α-PbO2-type germanium dioxide, substitutional Co impurity at the Ge site (CoGe), 1 out of 8
functional: LAK
total spin moment per cell: 5 μB
maximum site-projected spin moment: 3.261 μB

Mg2CdZn2Se5 [I-4m2], (100) surface, 6.2 Å film
functional: PBEsol+D3
electron affinity χ: 3.5 eV

Ba$_{2}$SnPbOs$_{2}$O$_{12}$ [C2]
functional: PBEsol
volume: 16 Å³ per atom

Sc$_{3}$Zr$_{3}$FeBi$_{2}$ [P$\bar{6}$2m]
functional: MGGAC
remark: doubtful: the cells may differ in a second way, such as a distortion that only some of them made, so their differences needn't come from the stated change
D(E) averaged from about 0.4 eV below to about 0.4 eV above E$_{F}$: 1.070 states/eV per atom

ordered Ba$_{0.5}$Sr$_{0.5}$ [P$\bar{3}$m1]
functional: r2SCAN
E$_{form}$: 0.0 eV per atom

Nb$_{5}$Cu [P4/mmm], (110) slab, slab thickness = 4.7 Å
functional: r2SCAN
E$_{surf}$: 2.3 J/m2

PtAu$_{2}$ [I4/mmm], substitutional Fe impurity at the Pt site (FePt), 1 out of 9
functional: PBEsol
remark: doubtful
substitution energy E$_{sub}$: 0.2 eV

Mn$_{2}$CoCu$_{3}$Ni$_{2}$ [Fmmm]
functional: PBEsol
D(E) averaged from about 0.4 eV below to about 0.4 eV above E$_{F}$: 0.723 states/eV per atom
spin polarization near E$_{F}$: 14.54 %
maximum site-projected spin moment: 3.281 μB
energy of mixing ΔE$_{mix}$ (reference states: MnCo$_{2}$Ni and MnCu$_{2}$Ni, both in space group P4/mmm): 6.230 meV/atom

Pd$_{8}$Al$_{2}$Sb [C2/m]
functional: SG4
remark: doubtful: it includes the strain energy of another functional's geometry
E$_{form}$: -0.6 eV per atom

Ti$_{3}$Mo$_{2}$Al [P4/mmm], neutral Ti antisite on the Mo site (TiMo), 24 atoms per supercell
functional: r2SCAN+rVV10
D(E) averaged from about 0.4 eV below to about 0.4 eV above E$_{F}$: 0.933 states/eV per atom

ordered Ta$_{0.5}$Nb$_{0.5}$P [C2], substitutional Ti impurity at the Ta site (TiTa) (site 2 of 2), doped with 16.7% titanium
functional: r2SCAN+SOC
computed energy of the lowest unoccupied state relative to the highest occupied state: 0.000 eV

VCoNi [Imm2]
functional: PBEsol
volume: 11 Å³ per atom

ScCo2 [P63/mmc], (10-10) surface, 4.1 Å film
functional: r2SCAN
work function φ: 3.1 eV

VNiGa [P6$_{3}$/mmc], (10$\bar{1}$0) slab, slab thickness = 10.7 Å
functional: r2SCAN
D(E) averaged from about 0.2 eV below to about 0.2 eV above E$_{F}$: 0.900 states/eV per atom

BaAlGaSe$_{4}$ [Ama2]
functional: PBEsol
volume: 28 Å³ per atom

strontium orthovanadate [R$\bar{3}$m], substitutional In impurity at the Sr site (In$_{\mathrm{Sr}}$) (10-fold site), 1 out of 6
functional: MS0
remark: doubtful
total spin moment per cell: 0.125 μB
maximum site-projected spin moment: 0.056 μB

Ti$_{2}$TaGe$_{2}$ [P4/mbm], (100) slab, slab thickness = 6.8 Å
functional: HSE03+SOC
D(E) averaged from about 0.2 eV below to about 0.2 eV above E$_{F}$: 0.633 states/eV per atom

ordered Sc$_{0.25}$Ga$_{0.125}$Al$_{0.625}$N [Cm], neutral Al vacancy (VAl) (site 2 of 4), 64 atoms per supercell
functional: HSE06
mean radial displacement of the defect's first coordination shell (positive outward): 0.164 angstrom
maximum host-atom displacement: 0.263 angstrom

HgZnSe2 [P-4m2], Cl substituting for Se, 1 in 16
functional: r2SCAN
remark: doubtful
substitution energy E$_{sub}$: 0.2 eV

YCuSi$_{3}$ [P2/m]
functional: r2SCAN
closest atom–atom distance: 2.301 angstrom

chromium dinitride [P$\bar{6}$m2], neutral Cr vacancy (VCr), in the nitrogen-rich limit, using a cell of 36 atoms
functional: PBEsol
formation energy: 5.0 eV

Hf2Ni2Ga [P4/mbm], (101) surface, 11.8 Å film
functional: r2SCAN-L
D(E) averaged from about 0.2 eV below to about 0.2 eV above E$_{F}$: 0.706 states/eV per atom

Be$_{3}$Nb [R$\bar{3}$m], neutral Be vacancy (VBe) (site 3 of 3), 48 atoms per supercell
functional: r2SCAN-L
D(E) averaged from about 0.4 eV below to about 0.4 eV above E$_{F}$: 0.362 states/eV per atom

RuSn$_{4}$ [Ccce], (010) slab, slab thickness = 11.8 Å
functional: MS0
work function φ: 4.0 eV

Bi$_{2}$AsSe [R$\bar{3}$m], (10$\bar{1}$0) slab, slab thickness = 10.6 Å
functional: HSE06
work function φ: 4.1 eV

La$_{4}$GeAsS$_{2}$ [P2/m]
functional: LDA
D(E) averaged from about 0.4 eV below to about 0.4 eV above E$_{F}$: 0.284 states/eV per atom

InSn3Se4 [P4/mmm]
functional: HSE06
D(E) averaged from about 0.2 eV below to about 0.2 eV above E$_{F}$: 0.154 states/eV per atom

Zn$_{6}$S$_{5}$Se [P31m], neutral S vacancy (VS) (site 1 of 2), 36 atoms per supercell
functional: sX-LDA
computed maximum bandgap in the neighbourhood of the Fermi energy: 2.553 eV
computed energy of the lowest unoccupied state relative to the highest occupied state: 2.553 eV

ZrMo$_{4}$ [I4/m], (100) slab, slab thickness = 10.7 Å
functional: HSE06
computed band gap E$_{g}$: 0.0 eV

Ge$_{6}$STe$_{5}$ [P1], neutral Te antisite on the Ge site (TeGe) (site 5 of 6), 24-atom cell, μ$_{i}$ = μ$_{i}$(pure element)
functional: r2SCAN
remark: doubtful: it includes the strain energy of another functional's geometry
formation energy: 1.1 eV

LaYPS [R3m], neutral Y self-interstitial (Y$_{\mathrm{i}}$), 52-atom cell, μ$_{i}$ = μ$_{i}$(pure element)
functional: SevenNet-0 (machine-learned potential)
formation energy: 3.5 eV

ordered W$_{0.5}$Mo$_{0.5}$Ge$_{2}$ [Cmmm], neutral W vacancy (VW), 36-atom cell, μ$_{i}$ = μ$_{i}$(pure element)
functional: PBEsol
formation energy: 1.6 eV